When CaI$_{2}$ (calcium iodide) (P-3m1) is calculated with PBE, the cell volume per atom is 46.9 Å³/atom.
When CdI2-type magnesium iodide (P-3m1) is calculated with OFR2, the heat of formation is -1.12 eV per atom. Measurements on it find a formation enthalpy of -364 kJ/mol (trigonal).